Computed values

DFT-PBE run on Mo3CrN4 (P-6m2), neutral H interstitial, 32-atom cell finished: density of states within about 0.4 eV of the Fermi energy = 0.557 states/eV per atom
DFT (LDA) run on HfTaTe4 (P-3m1), neutral Ta vacancy defect, 24-atom simulation cell finished: density of states within about 0.4 eV of the Fermi energy = 0.456 states/eV per atom
DFT-PBE run on Ge3Si2Sn5 (R3m), substitutional Al on the Sn site (next to 3 Ge and 1 Sn), Al doping level: 6.67% finished: density of states within about 0.4 eV of the Fermi energy = 0.133 states/eV per atom
PBEsol+SOC run on AgGa2Hf (P4/mmm) finished: density of states within about 0.4 eV of the Fermi energy = 0.356 states/eV per atom
DFT-PBE run on C2N2TiW3 (P3m1), substitutional B on the C site (next to 6 W), substitution level 1/8 finished: density of states within about 0.4 eV of the Fermi energy = 0.293 states/eV per atom
DFT-PBE run on W3GeSi5 (Fmm2), Ga substituting for Si (next to 3 Ge, 2 Si and 5 W), 1 in 15 finished: density of states within about 0.4 eV of the Fermi energy = 0.192 states/eV per atom
DFT-PBE run on S3TaTeW (P3m1), substitutional Al on the W site, substitution level 1/4 (remark: doubtful) finished: density of states within about 0.4 eV of the Fermi energy = 0.477 states/eV per atom
DFT-PBE run on manganese (Fm-3m), Mo at a substitutional site, Mo doping level: 6.25% (remark: doubtful: the cells may be in different spin or electronic states, so their differences needn't come from the stated change) finished: density of states within about 0.4 eV of the Fermi energy = 1.440 states/eV per atom, DOS spin polarization near EF = 2.39 %, total spin moment per cell = 5.449 Bohr magnetons, maximum local spin moment = 1.585 Bohr magnetons
MS2 run on IrPt3Si4 (Cm) finished: density of states within about 0.4 eV of the Fermi energy = 0.225 states/eV per atom
DFT-PBEsol run on orthorhombic Ag3Sn, substitutional Zn on the Ag site (site 1 of 2), Zn doping level: 8.33% (remark: doubtful: the k-mesh, or the interpolation on it, may be too coarse) finished: density of states within about 0.4 eV of the Fermi energy = 0.255 states/eV per atom
vdW-DF-cx run on 1T-TiS2 (P-3m1), neutral Ti interstitial, under +1.5% of biaxial strain in the (0001) plane, 27-atom cell (remark: doubtful) finished: density of states within about 0.4 eV of the Fermi energy = 0.452 states/eV per atom
DFT-r2SCAN run on vaesite (nickel disulfide) finished: density of states within about 0.4 eV of the Fermi energy = 0.741 states/eV per atom